Simulation summary

Sr₂TiRuO₆ [P4/mmm] | TPSS | spin polarization near the Fermi level 2.60 %
Mn₂Cu₂Cd₂AlIn [P4mm], superlattice, 2/2 stacking | GGA-PBEsol (remark: doubtful: differences from other cells or methods may come from unequal k-meshes, smearings or other settings) | spin polarization near the Fermi level -22.33 % | max. atomic spin moment m_s 3.159 Bohr magnetons